According to rev-vdW-DF2, the band of the symmetric Hf-C stretch of CH bonded to two C and Hf (mixed with the skeletal bend at Hf bonded to five C and three O; one mode per cell) at the reacting site after the step O-Hf(C5H5)(NMe2)(OH)* + H2O → O-Hf(C5H5)(OH)2* + HNMe2 (earlier: HfCp(NMe2)3 binds at O-H and loses NMe2 as HNMe2, then H2O replaces the grafted group's NMe2 with OH, releasing HNMe2) on α-cristobalite SiO2(101) with 4.9 single silanols per nm² (1.6 nm² cell) (remark: not checked against measurements; the product may have lower forms; less sure, as it couples to atoms that were held) has an infrared band strength per cell for out-of-plane polarisation of 10 km/mol. According to GGA-PBEsol, the band of the bend of SiH bonded to three Si (4 modes per cell) at the reacting site after the step SiH2Cl2(g) → SiH2Cl* + Cl* (at two bonded surface atoms (bare Si and bare Si)) on otherwise hydrogen-covered silicon (110) face (in-plane cell area of 1.3 nm²) (remark: not checked against measurements; the product may have lower forms) has an infrared band strength per cell for out-of-plane polarisation of 1.9 km/mol. According to GGA-PBEsol, the band of the scissor of NH2 bonded to Si (one mode per cell) at the reacting site before the step N-H* + SiHCl3 → N-SiHCl2* + HCl on β-phase Si3N4 (0001) surface with areal densities of 6.0 NH2/nm² and 6.0 NH/nm² (in-plane cell area of 1.5 nm²) (remark: not checked against measurements) has an infrared band strength per cell for out-of-plane polarisation of 29 km/mol.